Calculated properties

free-standing (101) slab of polar orthorhombic (Pca21) HfO2 with 8 cation layers, polar axis c, with 1 × (F⁻ added on the positive face and H⁺ added on the negative face) per 36 Å² cell / PBEsol on r2SCAN+rVV10 geometries (remark: not checked against measurements; the bare film is only metastable) / reaction energy relative to the bare film per pair of charges added to the surfaces, with uptake of HF (negative if favorable): -3.679 eV
free-standing (011) slab of polar orthorhombic (Pca21) ZrO2 with 8 cation layers, polar axis c, with 3 × (O replaced by 2 F) on each face per 38 Å² cell / one-shot HSE06 on r2SCAN+rVV10 orbitals and geometries (remark: not checked against measurements; includes the effect of the field from its faces' net charge; the bare film is only metastable) / reaction energy ΔEr of the pristine film with HF, releasing H2O, per O replaced by 2 F (negative if favourable): -1.877 eV